Simulation summary

gaseous Cr(PF3)2⁻, sextet, anion of: bis(trifluorophosphine)chromium; ωB97X-D3(BJ); central atom–ligand distance d(Cr–P) 2.271 Å; P–Cr–P angle 83 °